DFT results

formula	symmetry	case	theory	remark	result
ferroelectric orthorhombic ZrO₂	-	-	mBEEF	doubtful	effective mass of electrons 1.36 m_0
La₆GeSb₂	Amm2, #38	-	PBEsol	-	formation energy from the elements -0.8 eV/atom
In₂Zr₂Se₃S₃	Pm, #6	+2% biaxial strain in the (001) plane	r2SCAN	-	density of states within about 0.2 eV of the Fermi energy 0.609 states/eV per atom; mean in-plane normal stress in the tension-positive convention 1.008 GPa
K3RbMgP2	R3m	-	PBEsol	-	calculated energy gap 0.5 eV
MgCd2ZnTe4	P-42m	-	HSE06	-	volume per atom 33 Å^3/atom
titanium molybdenum platinum silicide TiMoPtSi₃	Amm2, #38	-	OFR2	-	density of states within about 0.2 eV of the Fermi energy 0.539 states/eV per atom
Co-Pt-Al compound Co₂PtAl₃	P4/mmm, #123	-	HSE12	-	volume per atom 12 Å^3/atom
lithium barium platinum oxide LiBa₂PtO₆	P4/mmm, #123	P4/mmm order with 67% unlike pairs	PET-OMAD-S (machine-learned potential)	-	volume per atom 13 Å^3/atom
Mg-Ti-Cu compound MgTi₃Cu₄	R3̄m, #166	-	SevenNet-0 (machine-learned potential)	-	formation energy from the elements -0.1 eV/atom
Pb₂Cd₂S₃Se	R3m, #160	-	MACE-MPA-0+D3(BJ) (machine-learned potential)	-	volume per atom 23 Å^3/atom
Sr-Au-In compound Sr₄AuIn₃	Pmm2, #25	-	HSE06	-	volume per atom 35 Å^3/atom
Ga₅Sb₃S	P6₃/mcm, #193	-	PBEsol	-	volume per atom 21 Å^3/atom